Simulation summary

formula; space group; case; method; remark; result
InGaZnO4 (IGZO); P2/m, #10; pair made of a hafnium dopant on an indium site and interstitial fluorine, with its cations ordered, on the In site with 6 O neighbours at a mean 2.19 Å, net spin 0 μB at charge +2 and 1 μB at charge +1; HSE; "the same atoms are lower as another defect; from an extrapolated curve; such values missed their lab check"; "reorganization energy in charge state +2, from the optimized geometry of charge state +1 2.05 eV; S (q = +2, from the q = +1 geometry) 43; reorganization energy in charge state +1, from the optimized geometry of charge state +2 3.95 eV; S (q = +1, from the q = +2 geometry) 120"
Ni2Al3; P-3m1; Mg migration by the vacancy mechanism, starting from Mg on Ni's site and a vacancy of Ni, whose lowest pair has Mg moved to Al's site, rich limits set by the pure elements or spontaneous vacancies, ignoring other compounds; PBEsol on r2SCAN geometries; "the same calculation in r2SCAN missed its lab check; an upper bound; diffusion in real samples may be far faster"; "Ni-rich activation energy for diffusion via equilibrium vacancies 3.93 eV; Al-rich activation energy for diffusion via equilibrium vacancies 2.38 eV"
gas-phase dissociation Zr(NMe2)3(O2CH) → Zr(NMe2)2(O2CH) + NMe2; -; -; r2SCAN-D4//ωB97X-D3(BJ); not checked against measurements; D_0 3.57 eV
WC (tungsten carbide); P-6m2, #187; osmium diffusion via vacancies, on W's site, paired with a vacancy of W; r²SCAN; "not checked against measurements; activation energies built on it missed their lab check"; "Em along [001] 4.34 eV; upper bound on the 3D migration barrier 4.77 eV; peak energy of the highest impurity–vacancy exchange step, measured from the most strongly bound impurity–vacancy pair 3.11 eV"
zircon (ZrSiO4); -; pair made of a fluorine dopant on an oxygen site and interstitial hydrogen, charge 0, C1 symmetry, local vibrational mode: the highest of 4, mainly a stretch of Si-H; PBEsol at r2SCAN's lattice; -; ω_harm 2203 cm-1
wurtzite-phase Al0.67Sc0.33N(0001) layer between two platinum (111) contacts held at the same potential; -; 8 cation planes thick, ordered alloy with zigzag chains of the rarer cation, fcc Pt strained to fit the film, abrupt single-domain model, with Al in place of the metal of the electrode's first plane at its top interface, polarized toward the top interface, at the interface that the polarization points toward; r2SCAN+rVV10; "not checked against measurements; an electrode reconstructed"; "interplanar distance from the film's interfacial cation layer to the nearest electrode plane 2.71 Å; first-layer buckling of the electrode 0.02 Å; Bader charge per unit area of the electrode half nearer the interface -2.81 e/nm²; average net Bader charge of the outermost N in the film -2.24 e; maximum height of the film's N atoms above its outermost cation plane -0.51 Å"
gaseous Mo2Cl10 in the saturated vapor over solid Mo2Cl10; -; molecular crystal, space group P21/c, 4 formula units per primitive cell; rev-vdW-DF2; "this method missed its lab check on differences between like compounds; melting and decomposition are ignored; the crystal's vibrations may need more k-points; the crystal's electronic state is unsure; this functional's sublimation energies depend on the pseudopotentials"; mole fraction in the saturated vapor at a total pressure of 1 Torr 1.5e-05
(110) ZnF2; -; reaction Zn* + 2 F* + THF(g) → Zn vacancy + ZnF2(THF)(g) at a top Zn atom (originally bonded to 5 F), 1.65 nm² cell; HSE06-D3(BJ)//r2SCAN+rVV10; not checked against measurements; overall ΔE per removed atom 2.79 eV
Rh(EtCp)(CO)2 adsorbed on Rh(111) precovered with 1.3 (EtCp) per nm²; -; 1.57 nm² cell; r2SCAN+rVV10//rev-vdW-DF2; "the same calculation in rev-vdW-DF2 missed its lab check on clean surfaces; the slab's lower magnetic state isn't used"; adsorption energy E_ads (negative = bound) -3.97 eV
wurtzite BeO; P63mc; vacancy of O next to interstitial H, charge +1, atom: O with 4 Be at 1.58 to 1.68 Å, 2.7 Å from the defect; HSE06 ΔSCF on r2SCAN geometries; "such values missed their lab check; the H fills the vacancy"; EB(O 1s) − EB(O 1s, perfect crystal) 0.81 eV
product complex for the gas-phase protonolysis reaction RuHCl3 + H2 → RuH2Cl2 + HCl; -; singlet; ωB97X-D3(BJ); -; "H–Cl distance (bond formed in the reaction) 1.31 Å; MBO of the H–Cl bond that forms in the reaction 0.87"
hexafluoroacetylacetone (enol form) adsorbed on clean Ti(0001); -; coverage 0.84 per nm², intact; r2SCAN+rVV10; "the slab's magnetism is unchecked; the slab's magnetism is probably much exaggerated; at best metastable, as a reacted form is lower in r2SCAN+rVV10"; "work function shift upon adsorption 0.08 eV; unsigned net spin moment of the adsorbate by Hirshfeld population analysis 0.23 μ_B"
a-InGaZnO (In:Ga:Zn = 5:1:3); -; "O atom (neighbours Ga at 1.86 Å (which has 4 O), In at 2.11 Å (5 O), In at 2.29 Å (5 O), In at 2.53 Å (6 O); 2.48 Å from the defect) at interstitial H (charge -1; as H on metal; nearest metals Zn at 1.7 Å, In at 1.9 Å, Zn at 2.5 Å, Ga at 2.9 Å and In at 3.2 Å)"; LAK ΔSCF on r2SCAN geometries; "not checked against measurements; a learned potential made the glass; usually not the lowest form at this charge; without the cell's charged background, about 0.2 eV higher per unit of positive charge"; XPS chemical shift ΔEb of the O 1s level relative to its mean in the defect-free film 0.28 eV
Rh segregated at the Σ9 (114)[1-10] symmetric tilt grain boundary in bcc Mo; -; substituting for Mo 2.1 Å from the boundary plane, one solute atom per 0.84 nm²; r²SCAN; this method missed its lab check; dopant or impurity segregation energy, bulk Mo substitutional site as zero (negative if trapped) -0.74 eV
Ta2AlC; P63/mmc, #194; scandium diffusion via vacancies, starting from Sc on Al's site and a vacancy of Al, whose lowest pair has Sc moved to Ta's site; optB86b-vdW on r2SCAN geometries; "the same calculation in r2SCAN missed its lab check; diffusion in real samples may be far faster"; Q with thermal equilibrium vacancies (relative to bulk Al) 3.93 eV
otherwise hydrogen-terminated Si(001) 2x1 surface; -; reaction GeH3C4H9(g) → GeH2C4H9* + H* (dissociative adsorption) at neighbouring atoms of two dimers in one row (bare Si and bare Si), 2.36 nm² cell; RPBE//r2SCAN+rVV10; not checked against measurements; "energy of adsorption before reaction, with negative values for bound states 0.09 eV; reaction energy from separated reactants to product -2.04 eV"
Aurivillius-phase strontium bismuth tantalate; Cmc21, #36; phosphorus dopant on a bismuth site; r2SCAN with HSE06 band edges; "the host's gap is unsure; the carriers probably lie mostly on the host's atoms"; "(0/2+) CTL above the VBM 2.84 eV; (0/2+) CTL below the CBM 0.92 eV"
amorphous InGaO_x (In/Ga = 1/5); -; "O atom (neighbours Ga at 1.78 Å (which has 3 O), In at 2.05 Å (5 O), In at 2.14 Å (6 O); 3.09 Å from the defect) at an O vacancy (charge +1; the missing O was bonded to 3 Ga; nearest metals Ga at 1.9 Å, Ga at 2.0 Å, Ga at 2.4 Å, Ga at 2.9 Å and In at 3.7 Å)"; LAK on r2SCAN geometries; "a learned potential made the glass; this form is never the stable one in HSE06"; "Ns↑ − Ns↓ in the atom's PAW sphere 0.003 electrons; p-projected spin density integrated over the atomic PAW sphere 0.045 electrons"
cubic SiC (3C, F-43m) doped with 7.6×10²⁰ cm⁻³ B (1.56% of the Si sites); -; periodic array of neutral dopants, at the undoped r2SCAN lattice, no spin-orbit coupling; LAK on r2SCAN geometries; not checked against measurements; number of free holes per dopant atom 1
AlSb (aluminum antimonide); F-43m, #216; Sb recoil, bonded to 4 Al, 144-atom cell at 0 K, kicked along [0.32 -0.48 1], 26° from pointing at a bonded neighbour, on a line that passes 1.2 Å from the Al atom 2.4 Å ahead, one trajectory after a recoil of 14.3 eV; RPBE on r2SCAN geometries; not checked against measurements; trajectory's peak potential energy above that of the defect-free crystal 10.01 eV
TaN(100) (cubic, clean, distorted); -; "surface N atom (bonded to 5 Ta, and to Si of the adsorbate; 0.6 Å below the adsorbate-free surface's top heavy atom) beside intact adsorbed SiH2(NEt2)2, coverage 0.65 per nm²"; r2SCAN+rVV10; "the thin slab distorts; the surface is metastable, as it has a lower form"; "smallest bond length d(N–Ta) 2.25 Å; longest N–Ta bond 2.41 Å; interatomic distance of the N-Si bond (substrate to adsorbate) 1.74 Å"
α-cristobalite SiO2(101) at a hydroxyl coverage of 4.9 nm⁻² (one OH per silanol Si); -; reaction OH* + tBuOH → OtBu* + H2O (surface group's replacement), 1.63 nm² cell; r2SCAN+rVV10; -; "computed thin-slab band gap including surface states before the reaction 6.71 eV; computed thin-slab Eg at the TS including surface states 6.24 eV; computed thin-slab band gap including surface states after the reaction and removal of any gaseous product 6.08 eV"
acid hydrolysis of the Si–O bond in SiF3-OGa(OH)2(H2O) (gallium silicate cluster model) with H3O⁺ in aqueous solution; -; 3 further explicit waters, etchant at 1 mol/L, associative path; r2SCAN-D4/SMD//B3LYP-D4; "this method missed its lab check; the metal has fewer neighbors than in many solids, so may react far more easily than its film; the metal may hold too few waters; forms with a further bridge, which can be much lower, were left out"; "Gibbs energy of activation at 25 °C taken as the largest increase from the reactants or any preceding minimum 31.7 kJ/mol; common logarithm of the transition-state theory (TST) rate per bond per second in 1 molar etchant at 25 °C 7.2"
Ni2Si (dinickel silicide); Pnma, #62; cobalt dopant on a nickel site, the lowest of the inequivalent sites; r²SCAN; -; "Co Bader charge -0.45 e; magnetic moment on the Co atom 0 μ_B; trace of the relaxation volume tensor -0.7 Å³; minimum Co-Si distance 2.27 Å; minimum Co-Ni distance 2.55 Å"
breaking of the Si-O bond in Si(OH)3-OH with HF2⁻ as the aqueous etching species; -; 4 further explicit waters, etchant at 1 mol/L, associative path; ωB97M-V/C-PCM//B3LYP-D4; "this method missed its lab check; the change with temperature is unreliable"; common logarithm of the transition-state theory (TST) rate per bond per second in 1 molar etchant at 80 °C 3.2
alpha-quartz germanium dioxide; -; vacancy-assisted diffusion of substitutional carbon on oxygen sites, path: the lowest for long-range travel along one line, charge -2; HSE; not checked against measurements; diffusion energy barrier 2.96 eV
M-phase (P21/c) Hf0.5Zr0.5O2 (101) film with 3 layers of metal ions and vacuum on both sides; -; Hf and Zr in alternate planes, bare; r2SCAN on r2SCAN+rVV10 geometries; "not checked against measurements; the film left that phase as it relaxed, and what it became depends on the search"; abs(E_vac(top face) − E_vac(bottom face)) 0.11 eV
amorphous InZnO_x (In/Zn = 1/1); -; O atom (bonded to 1 In and 3 Zn at 1.96 to 2.14 Å), defect-free, quenched sample 5; r²SCAN; "such values missed their lab check; a learned potential made the glass"; "oxygen-17 quadrupolar coupling C_Q -1.83 MHz; asymmetry parameter η of the electric field gradient tensor 0.30"
SiH(N(CH3)2)3(g) + GeH4(g) → SiH2(N(CH3)2)2(g) + GeH3N(CH3)2(g); -; -; PBE0-D3(BJ)//ωB97X-D3(BJ); not checked against measurements; enthalpy of reaction at 298 K 72.7 kJ/mol
ZnO (P63mc) with Mo on 6.25% of the Zn sites (2.6×10²¹ cm⁻³); -; periodic array of neutral dopants, at the undoped r2SCAN lattice, site symmetry m, no spin-orbit coupling; TASK on r2SCAN geometries; "not checked against measurements; another form is close in energy, and other methods may prefer it; dopant states pin the Fermi level, so the carrier count is an estimate"; "computed centroid of the lowest majority-spin in-gap impurity band above the VBM 1.39 eV; computed onset of the lowest majority-spin impurity band in the gap relative to E_VBM 1.36 eV; computed top of the lowest impurity band in the majority-spin channel in the band gap, measured from the valence band maximum 1.46 eV; electron filling of the lowest-lying majority-spin impurity band within the bandgap 100 %; localization on Mo of the lowest majority-spin impurity band in the gap 76 %; molybdenum-neighbour weight of the lowest majority-spin impurity band in the gap 15 %"
the reaction Al(MeCp)(CH3)2* → Al(MeCp)(CH3)* + CH3* on Al-terminated D023-ZrAl3(110); -; -; harmonic transition-state theory on optB88-vdW//rev-vdW-DF2; "the same calculation in rev-vdW-DF2 missed its lab check on barriers; no saddle was found on the path"; "log10 of the forward rate coefficient in s⁻¹ at 200 °C 13.0; log10 of the forward rate coefficient in s⁻¹ at 300 °C 13.1; log10 of the forward rate coefficient in s⁻¹ at 400 °C 13.1; log10 kb (s⁻¹ per site, unit coverages) at 300 °C 10.6; reactive sticking coefficient at 300 °C (log10) 0.0"
NiAl (nickel monoaluminide); Pm-3m, #221; niobium diffusion via vacancies, on Al's site, paired with a vacancy of Al; RPBE on r2SCAN geometries; "not checked against measurements; an upper bound; activation energies built on it missed their lab check"; "barrier to long-range 3D migration 1.79 eV; peak energy of the highest impurity–vacancy exchange step, measured from the most strongly bound impurity–vacancy pair 1.59 eV"